Calculated properties

Q: What does PET-OMat-S (machine-learned potential) give for KScTe2 [R-3m]?
A: The wavenumber of the lowest-lying optical phonon at the Brillouin zone centre (negative if imaginary) is 85.45 cm⁻¹.

Task: estimate the PET-MAD-S 1.6 (machine-learned potential) result for Ca2MgAg4Al3 [P-4m2].
Answer: wavenumber of the lowest-lying optical phonon at the Brillouin zone centre (negative if imaginary) 51.81 cm⁻¹

Task: estimate the SevenNet-0 (machine-learned potential) result for Co2PdNi9 [P4/mmm].
Answer: wavenumber of the lowest-lying optical phonon at the Brillouin zone centre (negative if imaginary) 92.98 cm⁻¹

Task: estimate the SevenNet-0 (machine-learned potential) result for orthorhombic CoNiPd4Sn2 [Pmmm].
Answer: wavenumber of the lowest-lying optical phonon at the Brillouin zone centre (negative if imaginary) 64.51 cm⁻¹

Task: estimate the MACE-MPA-0 (machine-learned potential) result for VMn3 [Pm-3m].
Answer: wavenumber of the lowest-lying optical phonon at the Brillouin zone centre (negative if imaginary) 47.85 cm⁻¹

Q: What does PET-OMat-S (machine-learned potential) give for monoclinic Au5Fe [C2/m]?
A: The wavenumber of the lowest-lying optical phonon at the Brillouin zone centre (negative if imaginary) is 47.04 cm⁻¹.

Task: estimate the rVV10 result for rhombohedral HNbS2 [R3m].
Answer: wavenumber of the lowest-lying optical phonon at the Brillouin zone centre (negative if imaginary) 238.8 cm⁻¹

Task: estimate the GGA-PBEsol result for tetragonal AlGaS4Zn [I-4] (at p = 2 GPa).
Answer: wavenumber of the lowest-lying optical phonon at the Brillouin zone centre (negative if imaginary) 105.4 cm⁻¹

Q: What does MACE-MPA-0 (machine-learned potential) give for monoclinic Au6Sn5 [C2/m]?
A: The wavenumber of the lowest-lying optical phonon at the Brillouin zone centre (negative if imaginary) is -33.81 cm⁻¹.

Q: What does GGA-PBEsol give for rhombohedral MgPt4Ti3 [R-3m]?
A: The wavenumber of the lowest-lying optical phonon at the Brillouin zone centre (negative if imaginary) is -25.86 cm⁻¹.

Q: What does DFT-LDA give for orthorhombic AlZnZr2 [Pmmm]?
A: The wavenumber of the lowest-lying optical phonon at the Brillouin zone centre (negative if imaginary) is 125.8 cm⁻¹.

Task: estimate the SevenNet-l3i5 (machine-learned potential) result for orthorhombic N3OZr4 [Cmmm].
Answer: wavenumber of the lowest-lying optical phonon at the Brillouin zone centre (negative if imaginary) 127.4 cm⁻¹